Computed values

| Crystal | Symmetry | Functional | Calculated bandgap energy [eV] |
|---|---|---|---|
| PdCaH4 | Immm | r2SCAN0 | 2.46 |
| Y2ScGaN4 | Pmmm | HSE06 | 1.53 |